Simulation summary

Crystal & Space group & System & Functional & Remark & Result \\
\hline
α-gallium(III) nitride & - & (Vac_{Ga} + Zn_{Ga}) complex, charge -1, spin 3/2, about C1 symmetry, nucleus: Ga with 4 N at 1.93 to 1.95 Å, 3.86 Å from the atom with the most spin & r2SCAN on HSE06 geometries & - & nuclear quadrupole coupling constant (NQCC) of gallium-69 10.5 MHz; Voronoi atomic spin population ρ -0.005 electrons \\
bulk BAs (F-43m) in which Se substitutes for 3.12% of the As (N_Se = 1.1×10²¹ cm⁻³) & - & neutral dopants in a periodic supercell, undoped r2SCAN lattice parameters, without SOC & LAK on r2SCAN geometries & the same calculation in HSE06 missed its lab check & theoretical change in the gap between the host-like VBM and CBM on doping -0.028 eV \\
zinc-blende GaP & F-43m & vacancy of P next to interstitial H, charge +1, spin 1/2, about Cs symmetry, nucleus: Ga with 3 P at 2.34 to 2.37 Å, with the most spin & HSE06 & this charge is never the stable one & Voronoi atomic spin population ρ 0.331 electrons; atomic s spin population ρs (PAW sphere) 0.077 electrons; p-orbital spin population in the atom's PAW sphere 0.173 electrons; atomic d spin population ρd (PAW sphere) 0.001 electrons \\
reaction TiCpCl3* → Ti(cyclo[CCHCHCHCH])Cl3* + H* on Al-terminated Al3Ti(110) precovered with 5.0 C2H5 per nm² & - & A = 1.4 nm² & optB88-vdW//rev-vdW-DF2 & the same calculation in rev-vdW-DF2 missed its lab check on clean surfaces' barriers; the layer rearranges into a higher form than its reference, and a lower one may exist & activation energy (Ea) relative to the adsorbed reactant state 2.44 eV; transition-state energy referenced to the vapor-phase reactant 1.78 eV \\
the gas-phase abstraction Al(N(CH3)2)3 + O → Al(CH3NCH2)(N(CH3)2)2 + OH & - & - & transition-state theory with Eckart tunneling on PW6B95-D3(BJ)//ωB97X-D3(BJ) & in ωB97M-V at 300 °C it's limited by collisions, so only an upper bound; overstated, as the saddle lies below the reactants; the pair may be trapped as a complex & log10(k∞/cm³ molecule⁻¹ s⁻¹) at 100 °C -9.2; log10(k∞/cm³ molecule⁻¹ s⁻¹) at 200 °C -9.2; log10(k∞/cm³ molecule⁻¹ s⁻¹) at 300 °C -9.1; log10(k∞/cm³ molecule⁻¹ s⁻¹) at 400 °C -9.1 \\
amorphous In-Zn-O with In:Zn = 1:2 & - & 12 O atoms (those within 4 Å of the defect) at interstitial H (charge -1; as H on metal; nearest metals Zn at 1.8 Å, In at 1.9 Å, In at 2.3 Å, Zn at 2.8 Å and Zn at 3.2 Å) & r²SCAN & not checked against measurements; a learned potential made the glass; usually not the lowest form at this charge; includes a lasting rearrangement of the glass; without the cell's charged background, about 0.2 eV higher per unit of positive charge & initial-state ⟨EB(defect) − EB(no defect)⟩ for the O 1s level of the same atoms -0.05 eV \\
reactant complex of the gas-phase ligand exchange Zr(N(CH3)2)4 + Al(CH3)3 → Zr(N(CH3)2)3(CH3) + Al(N(CH3)2)(CH3)2 & - & total electron spin 0 & r2SCAN-D4//ωB97X-D3(BJ) & not checked against measurements & H_rel (298 K, separated reactants as zero) -119.3 kJ mol⁻¹ \\
tetragonal InAlP2 & #115 & Mo_{In} & HSE06 & - & nearest-neighbour Mo–P distance, charge state +1 2.39 Å; molybdenum displacement from the lattice site in the +1 charge state 0.02 Å; nearest-neighbour Mo–P distance, charge state 0 2.43 Å; molybdenum displacement from the lattice site in the 0 charge state 0.03 Å; nearest-neighbour Mo–P distance, charge state -1 2.36 Å; molybdenum displacement from the lattice site in the -1 charge state 0.01 Å \\
pristine Ta-terminated θ-TaN (0001) surface & - & ordered monolayer of the carboxylic acid C5H10O2 (R-COOH → RCOO* + ½ H2, R = butyl), 4.48 molecules/nm², 1 per cell & rev-vdW-DF2 & this kind of calculation missed its lab check; such tilts were far too large; a carboxylate has bent over, and binds through its carbon too & off-normal tilt of the molecular chains 45 degrees \\
the aqueous oxidation of the Ge-H bond of Ge(GeH3)3-H (a cluster model of germanium) by H2SO5 & - & 3 further explicit waters, etchant at 1 mol/L, its parts already together, one-step oxidation & LC-ωPBE-D3(BJ)/SMD//B3LYP-D4 & this method missed its lab check; the change with temperature is unreliable; B3LYP-D4 and ωB97M-V disagree, so the saddle may be misplaced; ωB97M-V's barriers for Ge and SiGe are far above those from measured etch rates & log₁₀(k_TST/s⁻¹) per bond (80 °C, [preassociated etchant] = 1 M) -7.2; log₁₀(k_TST/s⁻¹) per bond (130 °C, [preassociated etchant] = 1 M) -5.8 \\
amorphous In-Zn oxide (In:Zn = 2:1) & - & Zn atom (bonded to 4 O; 3.02 Å from the defect) at an O vacancy (charge +2; the missing O was bonded to 3 In; nearest metals In at 2.1 Å, In at 2.5 Å, In at 2.8 Å, Zn at 3.0 Å and Zn at 3.3 Å) & HSE06 on r2SCAN geometries & such values missed their lab check; a learned potential made the glass; includes a lasting rearrangement of the glass & electric quadrupole interaction constant C_Q(⁶⁷Zn) 32.0 MHz \\
monoclinic hafnia & #14 & (Zr_{Hf} + Al_{Hf}) complex, charge -1, atom: O with 1 Al at 1.94 Å, 1 Zr at 2.09 Å and 1 Hf at 2.14 Å, 1.9 Å from the defect & HSE06 ΔSCF on r2SCAN geometries & such values missed their lab check & oxygen 1s core-electron binding energy minus its value at the same site in the defect-free lattice -0.45 eV; O 1s binding energy minus its site-averaged value in the defect-free lattice -0.71 eV \\
gaseous AcOnBu & - & name: butyl acetate & binary-encounter-Bethe (BEB) theory on G0W0 levels//ωB97X-D3(BJ) & not checked against measurements & total electron-impact ionization cross section at 12 eV 0.158 Å²; total electron-impact ionization cross section at 15 eV 1.59 Å²; total electron-impact ionization cross section at 20 eV 5.57 Å²; total electron-impact ionization cross section at 30 eV 11.9 Å²; total electron-impact ionization cross section at 50 eV 17.6 Å²; total electron-impact ionization cross section at 70 eV 19.0 Å² \\
substitutional magnesium on an tungsten site in a-WSi2 & - & average over sites & RPBE on r2SCAN geometries & not checked against measurements; a learned potential made the glass; only 2 sites gave a value; sites were chosen for an easy hop of the host's atom & Q − Q_self for the vacancy hop, with W as the self-diffusing atom (barrier difference less binding) -1.88 eV \\
gaseous BMe3(OMe2) & - & name: (dimethyl ether)trimethylboron & ωB97X-D3(BJ) & - & Hirshfeld atomic charge of B 0.10 e; Hirshfeld charge on each CH3 ligand -0.13 e; net Hirshfeld charge on the coordinated Me₂O 0.28 e \\
Ir(111) + 1/4 ML O (fcc hollows, 2×2) & - & band of the symmetric C-H stretch of CH3 bonded to Pt (3 modes per cell) at the reacting site after the step Pt(MeCp)Me3 → C9H15Pt* + H* (Pt(MeCp)Me3 dissociates at a C-H bond of the ring's methyl), simulation cell of 1.0 nm² & PBEsol & such values missed their lab check in r2SCAN+rVV10; the product may have lower forms & intensity-weighted mean harmonic frequency 2955 1/cm \\
originally adsorbate-free Ge(100) with buckled dimer rows in p(2×2) order, with 3.1 S nm⁻² added by adsorption & - & reaction S(g) → S(surface), cell area 1.28 nm² & rev-vdW-DF2//r2SCAN+rVV10 & r2SCAN+rVV10 missed its lab check on metals; a rebuilt layer, which a real surface needn't reach & mean energy change of the reaction on going from zero to this coverage -4.12 eV \\
Pt/Rh(111) (single adatom, 3% biaxial compression) & - & - & PBEsol & not checked against measurements & surface migration energy by the hopping mechanism, easiest direction 0.188 eV \\
normal Hf–O bond near the HfO2/GaAs interface on the (110) face & - & 1.8 Å into the amorphous HfO2 from interface 1, the upper (110) face of GaAs against HfO2, total charge 0, reaction: Hf-O + H2 → Hf-H + H-O & r²SCAN & one path at one site in one model; not checked against measurements & apparent reaction barrier measured from the isolated neutral site and gaseous H2 1.54 eV \\
beta-silicon nitride & - & vanadium at the Si position, charge 0, spin 1/2, about Cs symmetry, nucleus: V with 4 N at 1.84 to 1.87 Å, part of the defect and with the most spin & DD-PBE0 on HSE06 geometries & - & Voronoi atomic spin population ρ 0.972 electrons \\
bare m-ZrO2(-111) surface & - & surface Zr atom (bonded to 6 O, and to F of the adsorbate; 1.3 Å below the adsorbate-free surface's top heavy atom; one of 2 alike) beside intact adsorbed BF3, coverage = 0.75/nm2 & r2SCAN ΔSCF on r2SCAN+rVV10 geometries & its lab check passed, but had no case like this; its calibration, in a metal, may not carry over; less sure for a transition metal in a compound & EB(Zr 3d5/2) (adsorbate-free surface E_vac = 0, calibrated to one experimental line) 186.93 eV \\
IrSi & Pnma & interstitial Cl, most stable site, Cl taken from Cl2 gas & r2SCAN+rVV10 on rescaled r2SCAN geometries & not checked against measurements; the small cell strains the interstitial, raising its energy & E_sol (no ZPE) 4.70 eV; solution energy including r2SCAN zero-point energy 4.75 eV \\
amorphous In-Ga-O with In:Ga = 2:1 & - & In atom (bonded to 5 O and 1 H; to 6 O without the defect; 2.14 Å from the defect) at an O vacancy holding one H (charge +1; as H on metal; the missing O was bonded to 4 In; nearest metals In at 2.0 Å, In at 2.3 Å, In at 2.4 Å, In at 2.5 Å and In at 3.3 Å) & LAK on r2SCAN geometries & such values missed their lab check, which had only other elements; a learned potential made the glass; includes a lasting rearrangement of the glass & ¹¹⁵In quadrupolar coupling constant C_Q -165 MHz \\
B-substituted GaSb (F-43m, 3.12% B occupancy on the Ga site, 5.5×10²⁰ cm⁻³) & - & ordered neutral dopants, r2SCAN+rVV10 lattice parameters of the pristine host, spin-orbit coupling neglected & r²SCAN & not checked against measurements & number of mobile carriers per dopant in the bands of the host 0.00 \\